Crystal; Space group; Case; Functional; Remark; Result
Mo(110) (clean surface); -; "trimethylindium adsorbed on a full inhibitor layer of (dimethylamino)trimethylsilane (bound by SiMe3(NMe2) → SiC5H14N* + ½ H2; 2.0 per nm²), less one molecule per cell,, simulation cell cross-section 1.54 nm²"; transition-state theory on rev-vdW-DF2//r²SCAN+rVV10; "not checked against measurements; with estimated vibrations"; "Arrhenius parameter Ea of molecular desorption at 250 °C 0.47 eV; log10(k_des/s⁻¹) for molecular desorption at 150 °C 10.7; log10(k_des/s⁻¹) for molecular desorption at 250 °C 11.8; log10(k_des/s⁻¹) for molecular desorption at 350 °C 12.5"
a-SiO2 with a surface OH coverage of 4.1 per nm²; -; "reaction O-[C5H15N2Si]* + MoCl5 → O-MoCl4* + [C5H15N2Si]Cl at a full inhibitor layer of tris(dimethylamino)(methyl)silane (bound by SiMe(NMe2)3 + H* → SiC5H15N2* + C2H7N; 1.4 per nm²), simulation cell cross-section 1.45 nm²"; rev-vdW-DF2//r²SCAN+rVV10; "not checked against measurements; one patch of a glass that a learned potential made; the slab has a lower form"; "ETS relative to the separated reactants 1.31 eV; energy of the adsorbed products relative to the separated reactants 0.12 eV; ΔE, separated reactants → separated products 0.32 eV"
TaRhGe; Pnma; r²SCAN meta-GGA geometry, axes labelled c, a, b from longest to shortest; HSE06 + Boltzmann transport with a constant mean free path; "the same calculation in r2SCAN missed its lab check; the mean Hall coefficient's sign depends on the scattering that is assumed"; "ordinary Hall coefficient R0 at 295 K in a weak field parallel to a (negative for electron-like carriers) 21.9 ×10⁻¹⁰ m³/C; low-field ordinary Hall constant at 295 K for a field applied along the b direction (positive if hole-like) 29.7 ×10⁻¹⁰ m³/C; low-field ordinary Hall coefficient RH at 295 K for B ∥ c -3.07 ×10⁻¹⁰ m³/C; orientation-averaged normal Hall coefficient at 295 K (low field, negative for n-type conduction) 16.2 ×10⁻¹⁰ m³/C"
amorphous In-Zn-O with In:Zn = 1:2; -; O atom (bonded to 1 In and 3 Zn at 1.94 to 2.31 Å), pristine, quenched model 1; r2SCAN; "such values missed their lab check; a learned potential made the glass; the sign means little, as η is near 1"; "¹⁷O quadrupolar coupling constant C_Q 1.92 MHz; asymmetry parameter η of the electric field gradient tensor 0.90"